Calculated properties

Compound  Space group  System  Method  Result
WPI  P-6m2  at 1 GPa  PBE+D3(BJ)  electronic density of states near the Fermi level (within about 0.2 eV) 0.525 states/eV per atom
ordered In0.4Ga0.6N  R3m  [1-100]–[11-20] shear strain: +4.5%  r²SCAN  mean nearest-neighbour (NN) spacing 1.992 angstrom; shortest Ga–neighbor distance in the first coordination shell 1.922 angstrom; maximum first-shell Ga–neighbour separation r_max 2.038 angstrom
ordered InP0.2As0.8  I-4  ε_biax = +2% in the (001) plane, all other strains zero  SevenNet-0 (machine-learned potential)  lowest Γ-point phonon frequency excluding acoustic modes (imaginary reported as negative) 57.70 1/cm
Sc3P2  P4/m  -1.5% isotropic strain within the (001) plane  SevenNet-l3i5 (machine-learned potential)  strain energy 4.624 meV atom⁻¹; mean in-plane stress σ∥ (positive = tensile) -2.631 GPa
BiV6Sb  P-6m2  -  PBE  electronic density of states near the Fermi level (within about 0.2 eV) 0.886 states/eV per atom
CuGaAsCl  I212121  at 8 GPa  PET-OMAD-S (machine-learned potential)  mean atomic volume 18.9 Å³ per atom
GeSiN2O  P1  P1 configuration, 64% heteroatomic pairs  r2SCAN+D3(BJ)  computed electronic band gap 4.31 eV
ZnCu6Ge  P-6m2  ε_biax = +1.6% in the (0001) plane, all other strains zero  PBEsol  electronic density of states near the Fermi level (within about 0.2 eV) 0.320 states/eV per atom; strain energy 6.178 meV atom⁻¹; mean in-plane stress σ∥ (positive = tensile) 5.039 GPa